1. gas-phase DEA reaction e⁻ + PdH → Pd + H⁻: r2SCAN-D4//ωB97X-D3(BJ) (remark: not checked against measurements) thermochemical threshold energy at 0 K 1.96 eV
2. process e⁻ + B(OH)3 → B(OH)2 + OH⁻ (dissociative attachment, gas phase): PBE0-D3(BJ)//ωB97X-D3(BJ) (remark: not checked against measurements) thermochemical threshold energy at 0 K 4.53 eV
3. dissociative electron capture by gaseous GeClBr to give GeCl⁻ and atomic bromine: ωB97M-V//ωB97X-D3(BJ) (remark: not checked against measurements) thermochemical threshold energy at 0 K 2.16 eV
4. gas-phase dissociative electron attachment e⁻ + SnMe3(NHMe) → SnMe3 + NHMe⁻: PBE0-D3(BJ)//ωB97X-D3(BJ) (remark: not checked against measurements) thermochemical threshold energy at 0 K 2.55 eV
5. gas-phase dissociative ionization e⁻ + ZrEtCl2 → ZrCl2⁺ + C2H5 + 2 e⁻: r2SCAN-D4//ωB97X-D3(BJ) (remark: not checked against measurements) thermochemical threshold energy at 0 K 10.05 eV
6. the gas-phase ion-pair formation e⁻ + SiMe(NC4H8) → SiMe⁻ + NC4H8⁺ (rearranged) + e⁻, ligand: pyrrolidino: PBE0-D3(BJ)//ωB97X-D3(BJ) (remark: not checked against measurements) thermochemical threshold energy at 0 K 8.22 eV
7. gas-phase dissociative electron attachment e⁻ + Si2H5(NiPr2) → SiH3SiH2NCH(CH3)2⁻ + iPr, parent molecule: (diisopropylamino)disilane: ωB97M-V//ωB97X-D3(BJ) (remark: not checked against measurements) thermochemical threshold energy at 0 K 1.37 eV
8. Cl⁻ formation from gaseous PtCl2 by electron-induced ion-pair dissociation, leaving PtCl⁺: r2SCAN-D4//ωB97X-D3(BJ) (remark: not checked against measurements) thermochemical threshold energy at 0 K 9.92 eV
9. gas-phase dissociative ionization e⁻ + Se(vinyl)Cl → SeCl⁺ + C2H3 + 2 e⁻: ωB97M-V//ωB97X-D3(BJ) (remark: not checked against measurements) thermochemical threshold energy at 0 K 12.34 eV
10. the gas-phase dissociative ionization e⁻ + SbO(OH)2 → SbO(OH)⁺ + OH + 2 e⁻: CCSD(T)//ωB97X-D3(BJ) (remark: not checked against measurements) thermochemical threshold energy at 0 K 11.67 eV
11. the gas-phase ion-pair formation e⁻ + Ir(acac)2 → Ir(acac)⁺ + acac⁻ + e⁻, acac: acetylacetonato: PBE0-D3(BJ)//ωB97X-D3(BJ) (remark: not checked against measurements) thermochemical threshold energy at 0 K 9.12 eV
12. Cu(CO)2⁺ + CO + 2e⁻ channel in electron ionization of gas-phase Cu(CO)3: PBE0-D3(BJ)//ωB97X-D3(BJ) (remark: not checked against measurements) thermochemical threshold energy at 0 K 7.23 eV